DFT results

formula & space group & case & method & result \\
\hline
ordered GeSe0.75S0.25 & P-1, #2 & interstitial ruthenium atom, an ordered alloy & r²SCAN+rVV10 & Q_Bader(Ru), q = +2 0.10 e; Q_Bader(Ru), q = +1 0.05 e; Q_Bader(Ru), q = -1 -0.02 e; Q_Bader(Ru), q = -2 -0.11 e \\
cubic Dy2O3 & - & ruthenium substitutional on dysprosium, on the 8a site with 6 O neighbours at a mean 2.28 Å & r2SCAN meta-GGA & Q_Bader(Ru), q = -3 0.15 e \\